First-principles data

r²SCAN+D3(BJ) gives monoclinic P₂Se₃ (diphosphorus triselenide) (C2/m) an E_f of 0.03 eV/atom.
PET-OMat-S (machine-learned potential) gives orthorhombic Ga₂Al₂ZnPd₃Sr₂ (I2₁2₁2₁) an E_f of -0.62 eV/atom.
MACE-MPA-0+D3(BJ) (machine-learned potential) predicts that monoclinic Bi₂Sc₂Sb₂Te₉ (Cm) has an E_f of -0.52 eV/atom.
MS-B86bl gives Zr2TaGe6 (C222) (remark: doubtful: it includes the strain energy of another functional's geometry) an E_f of -0.51 eV/atom.
WC gives tetragonal ZnMn₂Zr₃ (P4/mmm) (remark: doubtful: it includes the strain energy of another functional's geometry) an E_f of -0.13 eV/atom.
SevenNet-0 (machine-learned potential) predicts that Lu2Ge2O7 (C2/m) has an E_f of -2.69 eV/atom.
LDA predicts that rhombohedral Al₄Co₃ (R-3m) (remark: doubtful: it includes the strain energy of another functional's geometry) has an E_f of -0.51 eV/atom.
LDA predicts that Rb2LiCdF6 (Fm-3m) has an E_f of -2.56 eV/atom.
SCAN+rVV10 gives hexagonal KICl₂ (potassium dichloroiodate(I)) (P6₃/mmc) (remark: doubtful: it includes the strain energy of another functional's geometry) an E_f of -1.35 eV/atom.
r2SCAN predicts that triclinic Al₉Pt₃Ir₃W₅Mo₄ (P1) has an E_f of -0.20 eV/atom.
r2SCAN predicts that PdNi2 (P-3m1) has an E_f of 0.07 eV/atom.
BEEF-vdW predicts that Ag2Cu (Fmmm) (remark: doubtful: it includes the strain energy of another functional's geometry) has an E_f of 0.08 eV/atom.
PBEsol predicts that Ru3Pt3Ag4Cu4 (P-1) has an E_f of 0.13 eV/atom.
HSE06 predicts that triclinic GaAlZnSeTe₃ (P1) has an E_f of -0.62 eV/atom.
r2SCAN gives hexagonal Au₄LaBa (P6/mmm) an E_f of -0.86 eV/atom.
PBEsol gives tetragonal AuAgCo₄Zr₆ (I4/mmm) an E_f of -0.30 eV/atom.
PBEsol predicts that rhombohedral Ni₂RhSc₄ (R-3m) has an E_f of -0.54 eV/atom.
PBEsol predicts that Au6AgIn3 (P21/m) has an E_f of -0.13 eV/atom.
LDA predicts that orthorhombic Cd₂Mg₆KRbP₆ (Fmm2) has an E_f of -0.55 eV/atom.
optPBE-vdW predicts that orthorhombic Al₂Th₂C₃ (Pnnm) (remark: doubtful: it includes the strain energy of another functional's geometry) has an E_f of -0.50 eV/atom.
r²SCAN+D4 predicts that InAl5P2Sb4 (Cm) (remark: doubtful: it includes the strain energy of another functional's geometry) has an E_f of -0.31 eV/atom.
r2SCAN predicts that tetragonal AlCo₄Ti₅ (P4/mmm) (remark: doubtful: it relaxed to a cell whose proportions differ from the given one's by over 8%) has an E_f of -0.42 eV/atom.
r²SCAN+D3(BJ) gives an atomically thin sheet of monoclinic GaIn₅TeSe₅ (Cm) (1-layer) an E_f of -0.55 eV/atom.
r2SCAN predicts that tetragonal Y₄La₃CaC₁₆ (I4mm) has an E_f of -0.38 eV/atom.
BEEF-vdW gives orthorhombic NiCoRuFe (Fmmm) (remark: doubtful: it includes the strain energy of another functional's geometry) an E_f of 0.13 eV/atom.
r2SCAN gives tetragonal Nb₄Ta₃CN₆ (I4mm) an E_f of -1.06 eV/atom.
PBEsol predicts that rhombohedral CuPt₃Co₃ (R3m) has an E_f of 0.06 eV/atom.
r²SCAN-L predicts that Ba3Pd7In2 (C2/m) (remark: doubtful: it includes the strain energy of another functional's geometry) has an E_f of -0.61 eV/atom.
PBEsol gives WMoGe2Si2 (Amm2) an E_f of -0.31 eV/atom.
LDA gives hexagonal Ir₂Co₃Y (P6/mmm) (remark: doubtful: it includes the strain energy of another functional's geometry) an E_f of -0.12 eV/atom.
HSE06 gives Cd4AtCl7 (P1) (remark: doubtful: it relaxed to a cell whose proportions differ from the given one's by over 8%) an E_f of -1.17 eV/atom.
HSE06 predicts that rhombohedral GaAl₃Cd₄As₄S₄ (R3m) has an E_f of -0.71 eV/atom.